We ran r²SCAN+rVV10 on a C atom (in C4MoO4; bonded to O and Mo, and to Ir of the surface) of reacted Mo(CO)6 (split into C4MoO4 (on Ir) and 2 × CO (on Ir)) on uncovered (111) face of iridium (θ = 0.98 nm⁻²) (remark: other products may be lower) and found that its d(C–O) is 1.17 Å, its d(C–Mo) is 2.14 Å, its C–Ir bond length to the surface is 2.07 Å and its height above the topmost non-hydrogen atom of the adsorbate-free surface is 2.2 Å.
When a C atom (in CO; bonded to O, and to 3 Mo of the surface) of reacted tricarbonyl(2,3-dimethylbutadiene)ruthenium (split into C8H10O2Ru (on Mo and O) and CO (on Mo)) on Mo(110) with half a monolayer of O adsorbed at three-fold hollows in a (2×1) pattern (θ = 0.89 nm⁻²) is calculated with r²SCAN+rVV10 (remark: other products may be lower), the d(C–O) is 1.17 Å, the shortest C(adsorbate)–Mo(surface) bond length is 2.00 Å, the maximum C–Mo bond distance to the substrate is 2.65 Å and the height above the topmost non-hydrogen atom of the adsorbate-free surface is 0.7 Å.
When a C atom (bonded to O and W; one of 5 alike) of intact adsorbed W(CO)6 on bare, unpassivated amorphous InGaZnO₄ (θ = 0.86 nm⁻²) is calculated with r²SCAN+rVV10 (remark: one small patch, and a learned potential made the glass; a bond of the surface opens), the d(C–O) is 1.14 Å, the d(C–W) is 2.03 Å and the height above the topmost non-hydrogen atom of the adsorbate-free surface is 2.0 Å.
When a C atom (bonded to O and Mo; one of 4 alike) of intact adsorbed Mo(CO)6 on clean (110)-oriented NiAl surface (θ = 1.08 nm⁻²) is calculated with r²SCAN+rVV10 (remark: at best metastable, as a reacted form is lower), the d(C–O) is 1.14 Å, the d(C–Mo) is 2.07 Å and the height above the topmost non-hydrogen atom of the adsorbate-free surface is 2.8 Å.